First-principles data

| Crystal | Space group | Theory | Remark | ΔE_mix vs. P63mc CaAlAsO and P63mc CaGaAsO [meV atom⁻¹] |
|---|---|---|---|---|
| ordered CaAl0.5Ga0.5AsO | #8 | LDA | doubtful: it includes the strain energy of another functional's geometry | 0.876 |
| Ca4Al3GaAs4O4 | Cm | LDA | doubtful: it includes the strain energy of another functional's geometry | 0.739 |